{"formula": "hexagonal SrZnSi", "sg": "No. 194", "xc": "HSE", "mean atomic volume [Å³/atom]": 24}
{"formula": "monoclinic AgIBr", "sg": "No. 8", "case": "wavelength: 700, thickness: 10", "xc": "r²SCAN", "lowest of the three principal plasma energies [eV]": 0.56, "transparency bandwidth above the lowest plasmon energy [eV]": 1.13, "spectral reflectance at 700 nm [%]": 41, "−ε_1/ε_2 at 700 nm": 0.34, "L* colour parameter": 71, "a*": -3}
{"formula": "Ca3Ni2Se2", "sg": "R-3m", "xc": "r²SCAN", "heat of formation [eV/atom]": -1.3}
{"formula": "orthorhombic Hg2MoO4", "sg": "No. 52", "case": "spin-restricted", "xc": "r2SCAN+rVV10", "ρ [g/cm^3]": 7.35, "cohesive energy per atom [eV/atom]": 4.03}
{"formula": "trigonal Sn2SeCl2", "sg": "No. 164", "xc": "G0W0@r2SCAN (with r2SCAN's spin-orbit coupling added)", "theoretical minimum direct band gap (G0W0+SOC) [eV]": 1.81, "smallest vertical gap minus band gap by single-shot GW including spin-orbit effects [eV]": 0.00}
{"formula": "cubic LiRaF3", "sg": "No. 221", "case": "gap: HSE06, wavelength: 193, thickness: 500", "xc": "an independent-particle absorption spectrum (r2SCAN, shifted to HSE06's gap)", "theoretical optical absorption edge minus bandgap [eV]": 0.47, "n at 193 nm": 1.68, "birefringence at 193 nm": 0.000}
{"formula": "tetragonal YScSb2", "sg": "No. 123", "xc": "phonons alone in r2SCAN, at 300 K", "electron MFP at 300 K from r²SCAN [nm]": 28.5}
{"formula": "tetragonal KAg2SbS4", "sg": "No. 121", "xc": "DD-r2SCANH with spin-orbit coupling", "theoretical band-gap energy [eV]": 1.8}